{"compound": "antifluorite dimagnesium carbide (110) surface", "system": "outermost layer a half-occupied layer of Mg2C, subsurface Mg2C", "method": "r2SCAN", "outward displacement of the outermost Mg atoms relative to the slab centre [angstrom]": -0.04, "outward displacement of the outermost C atoms relative to the slab centre [angstrom]": -0.18}
{"compound": "SrSnO3", "space_group": "Imma", "system": "O vacancy, site 8g at 0.25 0.04 0.25", "method": "DD-RSH-CAM", "remark": "further charges may be stable; The perfect crystal gains by a distortion that a defect or a carrier set off in another calculation, so it is probably unstable at 0 K, and these numbers are for the undistorted form", "(2+/+) CTL above the VBM [eV]": 3.71, "(2+/+) CTL below the CBM [eV]": 1.11, "(+/0) CTL above the VBM [eV]": 3.75, "donor ionization energy (+/0) [eV]": 1.06}